When rock-salt zinc sulfide (space group Fm-3m) is calculated with r²SCAN, the ΔE (vs. P63mc phase) is 313.6 meV per atom.
We ran RPA@r²SCAN on wurtzite silicon carbide (started as wurtzite) and found that its ΔE (vs. P63mc phase) is 2.77 meV per atom.